Within r2SCAN+D3(BJ), monoclinic Ca<sub>4</sub>Li<sub>5</sub>Al<sub>3</sub> in P2/m (remark: doubtful) is found to have an energy of mixing from CaAl2 and CaLi2 in the Fd-3m structure of -4.883 meV/atom.
Within MACE-MPA-0+D3(BJ) (machine-learned potential), orthorhombic ordered SnS<sub>1.5</sub>Se<sub>0.5</sub> in Pmc2<sub>1</sub> is found to have a volume of 23 Å³ per atom.